orthorhombic Cs3FH2 (space group No. 71), barium incorporated on the cesium sublattice (BaCs) (site 2 of 2), 1 in 27 by r²SCAN → lattice parameter along the a axis 4.389 Å, b-axis lattice constant 6.203 Å, c 13.24 Å, average nearest-neighbor distance at the 6-coordinate dopant site 2.704 Å, ΔV/V (per-atom volumes) -0.521 %
Nb3Ir (space group Pm-3n), Ge substituting for Ir, 1 in 8 by r²SCAN → lattice parameter along the a axis 5.147 Å, average nearest-neighbor distance at the 12-coordinate dopant site 2.863 Å, ΔV/V (per-atom volumes) -0.176 %
hexagonal Nb3Se4 (space group No. 176), arsenic incorporated on the niobium sublattice (AsNb), 1 in 12 by r²SCAN → lattice parameter along the a axis 10.18 Å, c 3.478 Å, average nearest-neighbor distance at the 8-coordinate dopant site 2.846 Å, ΔV/V (per-atom volumes) 1.002 %
WCl4 (space group C2/m), Te substituting for Cl (site 1 of 3), 1 in 24 by r2SCAN+rVV10 → lattice parameter along the a axis 11.88 Å, b-axis lattice constant 6.519 Å, c 8.090 Å, average nearest-neighbor distance at the 2-coordinate dopant site 2.591 Å, ΔV/V (per-atom volumes) 2.886 %